Formula, Space group, Case, Functional, Remark, Result
HfSiO₄, I4₁/amd, "F(O)-N(O) complex, charge 0, atom: Si with 1 N at 1.62 Å, 2 O at 1.62 Å and 1 F at 1.72 Å, 1.6 Å from the defect", r2SCAN ΔSCF, such values missed their lab check; the frozen core may make Si's shifts 10 to 20% too large, Si 2p binding energy shift with respect to the pristine bulk -0.14 eV; initial-state term of ΔEB(Si 2p) (defective minus perfect crystal) 0.00 eV; screening contribution to the Si 2p binding-energy shift with respect to the pristine crystal -0.14 eV
amorphous oxide of In and Zn in the atomic ratio 1:3, -, "O atom (bonded to 4 Zn; 2.80 Å from the defect) at interstitial H (charge +1; as a hydroxyl; nearest metals Zn at 2.3 Å, Zn at 2.5 Å, Zn at 2.5 Å, Zn at 2.5 Å and In at 2.6 Å)", r2SCAN, such values missed their lab check; a learned potential made the glass, ¹⁷O quadrupole coupling constant (C_Q) 1.77 MHz; asymmetry parameter η of the electric field gradient tensor 0.66
amorphous oxide of Ga and Zn in the atomic ratio 2:1, -, "Ga atom (bonded to 4 O at 1.83 to 1.91 Å), defect-free, melt-quenched sample 8", r2SCAN, such values missed their lab check; a learned potential made the glass, ⁷¹Ga QCC (C_Q) 21.3 MHz; asymmetry parameter η of the electric field gradient tensor 0.52
complex of substitutional manganese on the titanium site and one oxygen vacancy at a (100) 180° domain wall in tetragonal BaTiO₃, -, "ab plane clamped to a SrTiO₃ substrate, net defect charge 0, positions (0.5, 0.5, 0.5) and (0.5, 0.5, 0) in the non-polar parent unit cell, 65 Å² of wall per defect pair, wall kept flat as it moves", PBEsol on r2SCAN+rVV10 geometries, not checked against measurements, activation energy for motion of an equal area of pristine domain wall 0.335 eV
alpha-quartz SiO2, P3221, "Ge on Si's site next to interstitial Cu, in its lowest form at each charge", HSE06, the supercell may bias an open shell's anisotropy; not checked against measurements, "defect level E(+2/+1) − Ev, hydrostatic strain with ΔV/V₀ = -1.5% 1.529 eV; defect level E(+2/+1) − Ev, hydrostatic strain with ΔV/V₀ = +1.5% 1.465 eV; (+2/+1) charge transition level above the VBM at -2% biaxial strain in the (001) plane 1.543 eV; (+2/+1) charge transition level above the VBM at +2% biaxial strain in the (001) plane 1.429 eV; Fermi level above EV at which the stable charge state changes between +2 and +1, for the lowest-energy defect orientation at -1% strain under uniaxial stress along [100] 1.526 eV; Fermi level above EV at which the stable charge state changes between +2 and +1, for the lowest-energy defect orientation at +1% strain under uniaxial stress along [100] 1.489 eV"
protolysis reaction GaF₃(g) + HN(CH₃)₂(g) → Ga(N(CH₃)₂)F₂(g) + HF(g), -, -, collision-limit rate theory on ωB97M-V//ωB97X-D3(BJ), "this method missed its lab check on rates; no saddle was found, and the real rate may be far lower; the pair may be trapped as a complex", "log10 k∞ at 100 °C (upper limit, k∞ in cm³ molecule⁻¹ s⁻¹) -13.1; log10 k∞ at 200 °C (upper limit, k∞ in cm³ molecule⁻¹ s⁻¹) -12.5; log10 k∞ at 300 °C (upper limit, k∞ in cm³ molecule⁻¹ s⁻¹) -12.0; log10 k∞ at 400 °C (upper limit, k∞ in cm³ molecule⁻¹ s⁻¹) -11.7"
clean monoclinic WO₃(001), -, "ordered monolayer of the phosphonic acid C7H9O3P (R-PO(OH)2 → RPO3H* + H*, R = benzyl, H* on a surface anion)", optB88-vdW on rev-vdW-DF2 geometries, "this kind of calculation missed its lab check; at one density or more, protons moved, so the layer isn't quite the equation's product", "optimal packing density in terms of energy per molecule, comparing 1.84 and 3.69 3.69 molecules/nm²"
α-Al₂O₃, -, "Ca(Al) center, charge 0, spin 1/2, about C1 symmetry, nucleus: Al with 6 O at 1.80 to 2.03 Å, 1.96 Å from the atom with the most spin", PBEsol on HSE06 geometries, -, ²⁷Al CQ 4.91 MHz; local spin population from Voronoi analysis -0.005 electrons
tetragonal polymorph of HfO₂ (P42/nmc) with 3.12% of its cation sites taken by Sr and 6.25% by Ta, -, "zero stress, one Hf₂₉Ta₂SrO₆₄ special quasirandom structure (SQS)", r2SCAN+rVV10, "not checked against measurements; the tetragonal cell is distorted, and is tetragonal only on average", smallest of the three pseudocubic lattice parameters 5.086 Å; second-longest pseudocubic lattice parameter 5.088 Å; largest pseudocubic lattice parameter 5.142 Å
"W/Ru(0001) (single W adatom, 0.25 ML N)", -, -, RPBE, not checked against measurements; the added element's arrangement is assumed, minimum activation energy for surface diffusion by hopping 0.735 eV
bare Ir(111) surface, -, "band of the skeletal bend at N bonded to two C and two Ir (mixed with the antisymmetric Ir-N stretch of N bonded to two C and two Ir; skeletal bend at Ir bonded to 9 Ir and N; the lower in wavenumber of 2 such; one mode per cell) at the reacting site after the step SiMe3* → SiMe2* + Me* (earlier: SiMe3(NMe2) dissociates at its bond to NMe2), 1.0 nm² supercell", PBEsol, not checked against measurements; the product may have lower forms, per-cell infrared absorption intensity for light polarized normal to the surface 0.0 km/mol
zinc-blende GaP, F-43m, Gd on Ga's site, HSE06, this charge state isn't settled, "r_min(Gd–P), charge state q = +1 2.64 Å; Gd dopant offset from the lattice site at q = +1 0.67 Å; r_min(Gd–P), charge state q = 0 2.60 Å; Gd dopant offset from the lattice site at q = 0 0.29 Å"